VNiP (110) (#216), thickness t = 5.7 Å by PBEsol -> net magnetization 0.26 μB/atom
Co, (0001) film, about 10 Å thick by PBEsol -> net magnetization 1.65 μB/atom
CdFe₂O₄ spinel ferrite by SCAN -> net magnetization 1.43 μB/atom
ordered CrTiHf₀.₅Zr₀.₅N₃ (#5) by PBEsol -> net magnetization 0.36 μB/atom
Ni, (111) film, about 12 Å thick, with Fe for the outermost Ni by PBE -> net magnetization 1.29 μB/atom
CoNi2Cu3 (Pmmm), (110) surface, 4.1 Å film by PBEsol -> net magnetization 0.50 μB/atom
Mo6CoIr (Pm-3) by PBE -> net magnetization 0.24 μB/atom
Fe2CoNi (P4/mmm) by BLYP -> net magnetization 1.91 μB/atom
Mn2CdSi (P4/mmm), (110) surface, 3.9 Å film by PBEsol -> net magnetization 1.58 μB/atom
MnIrSi (Pnma), (010) surface, 5.8 Å film by PBE -> net magnetization 1.26 μB/atom
WCo (P-6m2), (11-20) surface, 4.0 Å film by RPBE -> net magnetization 0.65 μB/atom
BaCo₂As₂ (#139) by PBEsol -> net magnetization 0.13 μB/atom
MnFe₃ (#65) by PBEsol -> net magnetization 1.77 μB/atom
CoFe (Imma), (001) surface, 12.1 Å film by PBE -> net magnetization 2.25 μB/atom
W₂Cr₂P₃N (#156) by PBE -> net magnetization 0.26 μB/atom
RuFe₂Ni (110) (#123), thickness t = 4.2 Å by PBE -> net magnetization 1.91 μB/atom
CoRhAl₂ (110) (#123), thickness t = 10.4 Å by r2SCAN+rVV10 -> net magnetization 0.12 μB/atom
CrTaO₄ (100) (#31), thickness t = 9.1 Å by r2SCAN+rVV10 -> net magnetization 0.50 μB/atom
Co2Si (Pnma), (100) surface, 7.3 Å film by PBE -> net magnetization 0.54 μB/atom
PdNi (R-3m), (11-20) surface, 8.0 Å film by PBE -> net magnetization 0.55 μB/atom
Pb₂FeTaO₆ (#123) by PBEsol (remark: not the ground state) -> net magnetization 0.38 μB/atom
Ti₃Nb (#225) by PBE -> net magnetization 0.38 μB/atom
Mo4GaS8 (F-43m), (001) surface, 14.5 Å film by HSE03 -> net magnetization 0.08 μB/atom
SrMn₂P₂ (112̄0) (#164), thickness t = 3.8 Å by r²SCAN -> net magnetization 1.43 μB/atom